Simulation summary

Task: estimate the PET-OMat-S (machine-learned potential) result for PtCo3Si4 (P4mm).
Answer: elastic stiffness c11 189.9 GPa, elastic stiffness c12 207.5 GPa, elastic stiffness c13 152.7 GPa, elastic stiffness c33 302.2 GPa and elastic stiffness c44 104.3 GPa

Q: What does SevenNet-l3i5+D3(BJ) (machine-learned potential) give for tetragonal ZnSnO2 (I4mm, #107)?
A: The elastic stiffness c11 is 97.47 GPa, the elastic stiffness c12 is 101.4 GPa, the elastic stiffness c13 is 44.80 GPa, the elastic stiffness c33 is 118.3 GPa and the elastic stiffness c44 is 11.07 GPa.

Task: estimate the PET-OMat-S (machine-learned potential) result for cubic AuGa3 (Pm-3n, #223).
Answer: elastic stiffness c11 57.56 GPa, elastic stiffness c12 53.00 GPa and elastic stiffness c44 -18.92 GPa

Task: estimate the PET-OMat-S (machine-learned potential) result for rhombohedral La3Co2 (R-3, #148).
Answer: elastic stiffness c11 38.78 GPa, elastic stiffness c12 45.51 GPa, elastic stiffness c13 38.17 GPa, elastic stiffness c33 55.38 GPa and elastic stiffness c44 10.80 GPa

Q: What does PET-OMAD-S (machine-learned potential) give for trigonal SbBN2 (P3m1, #156)?
A: The elastic stiffness c11 is 365.8 GPa, the elastic stiffness c12 is 168.4 GPa, the elastic stiffness c13 is 25.19 GPa, the elastic stiffness c33 is 175.2 GPa and the elastic stiffness c44 is -27.91 GPa.

Q: What does PET-OMat-S (machine-learned potential) give for tetragonal LuPtCd2 (P4/mmm, #123)?
A: The elastic stiffness c11 is 109.7 GPa, the elastic stiffness c12 is 117.2 GPa, the elastic stiffness c13 is 52.16 GPa, the elastic stiffness c33 is 117.4 GPa and the elastic stiffness c44 is 26.50 GPa.

Q: What does DFT (PBEsol) give for Pb2HgSTe2 (P3m1) (on the lattice of Cd2HgSTe2)?
A: The elastic stiffness c11 is 37.33 GPa, the elastic stiffness c12 is 44.13 GPa, the elastic stiffness c13 is 43.55 GPa, the elastic stiffness c33 is 73.42 GPa and the elastic stiffness c44 is -53.79 GPa.

Q: What does DFT (PBE) give for cubic Na2O (Pn-3m, #224)?
A: The elastic stiffness c11 is 25.41 GPa, the elastic stiffness c12 is 29.17 GPa and the elastic stiffness c44 is 15.07 GPa.

Task: estimate the PET-OMat-S (machine-learned potential) result for rhombohedral HfSi4C5 (R3m, #160).
Answer: elastic stiffness c11 377.2 GPa, elastic stiffness c12 101.2 GPa, elastic stiffness c13 63.94 GPa, elastic stiffness c33 454.3 GPa and elastic stiffness c44 -81.35 GPa

Q: What does MACE-MPA-0 (machine-learned potential) give for cubic AgCu2In (F-43m, #216)?
A: The elastic stiffness c11 is 96.45 GPa, the elastic stiffness c12 is 104.2 GPa and the elastic stiffness c44 is 35.78 GPa.

Q: What does PET-OMat-S (machine-learned potential) give for tetragonal Cu2InSn (P4/mmm, #123) (remark: doubtful: it relaxed to a cell whose proportions differ from the given one's by over 8%)?
A: The elastic stiffness c11 is 76.95 GPa, the elastic stiffness c12 is 62.88 GPa, the elastic stiffness c13 is 61.07 GPa, the elastic stiffness c33 is 92.54 GPa and the elastic stiffness c44 is -8.33 GPa.

Task: estimate the DFT (PBE) result for trigonal Sc2GaN3 (P-3m1, #164) (same cell size and shape as Sc2InN3).
Answer: elastic stiffness c11 283.3 GPa, elastic stiffness c12 79.22 GPa, elastic stiffness c13 27.69 GPa, elastic stiffness c33 320.6 GPa and elastic stiffness c44 36.92 GPa

Q: What does PET-OMat-S (machine-learned potential) give for tetragonal RbCuGaN2 (P-4m2, #115)?
A: The elastic stiffness c11 is 86.50 GPa, the elastic stiffness c12 is 36.50 GPa, the elastic stiffness c13 is 30.68 GPa, the elastic stiffness c33 is 80.56 GPa and the elastic stiffness c44 is -5.55 GPa.

Q: What does DFT (PBE) give for hexagonal Rb5CuSe3 (P-62m, #189)?
A: The elastic stiffness c11 is 22.73 GPa, the elastic stiffness c12 is 16.72 GPa, the elastic stiffness c13 is 0.88 GPa, the elastic stiffness c33 is 22.86 GPa and the elastic stiffness c44 is -1.07 GPa.

Task: estimate the PBE+D3(BJ) result for LiAsO3 (R3m) (remark: doubtful: the cell is unstable against strain in DFT).
Answer: elastic stiffness c11 62.36 GPa, elastic stiffness c12 27.21 GPa, elastic stiffness c13 -14.59 GPa, elastic stiffness c33 25.98 GPa and elastic stiffness c44 -8.90 GPa

Task: estimate the MACE-MPA-0 (machine-learned potential) result for SrPbTi2O6 (I4mm).
Answer: elastic stiffness c11 279.9 GPa, elastic stiffness c12 75.42 GPa, elastic stiffness c13 71.92 GPa, elastic stiffness c33 79.39 GPa and elastic stiffness c44 -3.01 GPa